A (112̄0) slab of hexagonal Au1 Ge1 La1 in #187 (8.8 Å slab) was studied in DFT (r2SCAN), where its DOS within ~0.2 eV of E_F equals 0.621 states/eV per atom.
rhombohedral Ba1 Cu2 Rh1 in #166 was studied in rev-vdW-DF2, where its DOS within ~0.2 eV of E_F equals 0.527 states/eV per atom and its mean magnitude of the group velocity on the Fermi surface equals 4.634 10⁵ m/s.
Within PBEsol+SOC, the (100) surface of VNiSi in Pnma (8.9 Å film) is found to have a DOS within ~0.2 eV of E_F of 0.876 states/eV per atom, a largest local magnetic moment (spin contribution) of 1.273 Bohr magnetons and a largest orbital moment magnitude on any atom of 0.016 Bohr magnetons.
Within SG4, a (100) surface slab of B1 W1 (roughly 10 angstroms thick) is found to have a DOS within ~0.2 eV of E_F of 0.434 states/eV per atom.
A (110) slab of tetragonal Au1 Nb1 Zr2 in #123 (9.7 Å slab) was studied in DFT (PBEsol), where its DOS within ~0.2 eV of E_F equals 1.202 states/eV per atom.
A (010) slab of orthorhombic Ag1 Mo6 in #69 (10.9 Å slab) was studied in DFT (r2SCAN), where its DOS within ~0.2 eV of E_F equals 0.689 states/eV per atom.
A (11-20) film of Ba2MgAu6Al (about 10 Å thick (on the ordered crystal's own axes), with Ag for the outermost Au) was studied in DFT (r2SCAN), where its DOS within ~0.2 eV of E_F equals 0.428 states/eV per atom.
Within r²SCAN+D3(BJ), the (010) surface of BaIr2Sn2 in Fddd (11.5 Å film) is found to have a DOS within ~0.2 eV of E_F of 0.465 states/eV per atom.
monoclinic Br6 K2 Ru1 in #12 was studied in BLYP, where its DOS within ~0.2 eV of E_F equals 0.659 states/eV per atom, its spin polarization near E_F equals -99.99 % and its largest local magnetic moment (spin contribution) equals 1.290 Bohr magnetons.
Within DFT (LDA), a (100) slab of tetragonal Cr1 Mo1 W1 in #129 (7.6 Å slab) is found to have a DOS within ~0.2 eV of E_F of 0.984 states/eV per atom.
tetragonal Nb1 Sn1 Ta1 in #107 was studied in TASK, where its DOS within ~0.2 eV of E_F equals 0.360 states/eV per atom and its mean magnitude of the group velocity on the Fermi surface equals 5.294 10⁵ m/s.
Within DFT (r2SCAN), a (001) surface slab of Ni1 Pd4 (thickness ≈ 9 Å, indexed as {100} in the underlying cubic cell, Li substituted for the outermost Pd) is found to have a DOS within ~0.2 eV of E_F of 0.631 states/eV per atom, a spin polarization near E_F of -46.16 % and a largest local magnetic moment (spin contribution) of 0.884 Bohr magnetons.
A (010) slab of monoclinic Mo6 Ta1 Ti2 in #12 (13.2 Å slab) was studied in rMS-RPBEl, where its DOS within ~0.2 eV of E_F equals 0.915 states/eV per atom.
Within HISS, a (001) slab of orthorhombic Pd8 Pt1 Sn2 in #71 (17.8 Å slab) is found to have a DOS within ~0.2 eV of E_F of 0.342 states/eV per atom.
Within WC, a (100) slab of tetragonal As2 Ca1 Cu2 in #129 (8.2 Å slab) is found to have a DOS within ~0.2 eV of E_F of 0.522 states/eV per atom.
Within DFT (PBEsol), a (112̄0) slab of hexagonal Ag1 In1 Ti1 in #194 (9.3 Å slab) is found to have a DOS within ~0.2 eV of E_F of 0.970 states/eV per atom.
Within DFT (PBEsol), a (112̄0) slab of trigonal Al2 Cu4 Ti3 in #164 (6.4 Å slab) is found to have a DOS within ~0.2 eV of E_F of 0.803 states/eV per atom, a spin polarization near E_F of -2.51 % and a largest local magnetic moment (spin contribution) of 0.626 Bohr magnetons.
Within DFT (PBEsol), a (110) slab of tetragonal N5 Ta1 Y4 in #79 (15.8 Å slab) is found to have a DOS within ~0.2 eV of E_F of 0.348 states/eV per atom.
Within DFT (r2SCAN), a (010) slab of orthorhombic Mg2 Pd3 Pt1 in #65 (18.2 Å slab) is found to have a DOS within ~0.2 eV of E_F of 0.460 states/eV per atom.
Within PBEsol+U, rhombohedral K1 Pr1 Te2 in #166 is found to have a DOS within ~0.2 eV of E_F of 1.121 states/eV per atom, a mean magnitude of the group velocity on the Fermi surface of 0.831 10⁵ m/s, a spin polarization near E_F of 90.84 % and a largest local magnetic moment (spin contribution) of 2.098 Bohr magnetons.
tetragonal Al1 Mn1 Pt2 in #123 was studied in DFT (LDA) (remark: not the ground state), where its DOS within ~0.2 eV of E_F equals 0.524 states/eV per atom, its mean magnitude of the group velocity on the Fermi surface equals 4.271 10⁵ m/s, its spin polarization near E_F equals -35.68 % and its largest local magnetic moment (spin contribution) equals 3.570 Bohr magnetons.
The (010) surface of HfTi7N4 in Imm2 (10.4 Å film) was studied in hybrid DFT (HSE06), where its DOS within ~0.2 eV of E_F equals 0.392 states/eV per atom.
Sc5Ir4Pd in P4/mmm was studied in r²SCAN-L (remark: doubtful), where its DOS within ~0.2 eV of E_F equals 0.283 states/eV per atom.
A (010) slab of orthorhombic Ge3 Ti2 Zn1 in #38 (9.1 Å slab) was studied in r²SCAN+D3(BJ), where its DOS within ~0.2 eV of E_F equals 0.712 states/eV per atom.
Within WC, a (100) slab of monoclinic Mo3 Ta4 in #12 (10.1 Å slab) is found to have a DOS within ~0.2 eV of E_F of 0.849 states/eV per atom.
Within DFT (r2SCAN), a (100) slab of tetragonal In1 Ni2 Sc2 in #127 (10.6 Å slab) (remark: doubtful) is found to have a DOS within ~0.2 eV of E_F of 0.587 states/eV per atom.
Within DFT (PBEsol), a (0001) surface slab of Ni2 Sn3 (about 12 Å thick, with germanium in place of the outermost tin) (remark: doubtful) is found to have a DOS within ~0.2 eV of E_F of 0.500 states/eV per atom.
Within optB88-vdW, the (110) surface of Co2PtNi2Al5 in P4/mmm (8.0 Å film) is found to have a DOS within ~0.2 eV of E_F of 0.548 states/eV per atom.
The (110) surface of Ti5Pd in P4/mmm (4.1 Å film) was studied in HSE12s, where its DOS within ~0.2 eV of E_F equals 0.789 states/eV per atom.
A (100) slab of orthorhombic La1 Li1 Sn2 in #63 (11.3 Å slab) was studied in HSE03, where its DOS within ~0.2 eV of E_F equals 0.379 states/eV per atom.
Within DFT (PBEsol), Hf3Co2NiSi3 in P3m1 is found to have a DOS within ~0.2 eV of E_F of 0.349 states/eV per atom, a G_Hill of 68.22 GPa, an E_VRH of 178.3 GPa, an elastic stiffness constant C11 of 235.3 GPa, an elastic stiffness constant C12 of 112.9 GPa and an elastic stiffness constant C13 of 118.8 GPa.
The (110) surface of Mg3HfPd4 in P4/mmm (6.9 Å film) was studied in DFT (PBEsol), where its DOS within ~0.2 eV of E_F equals 0.493 states/eV per atom.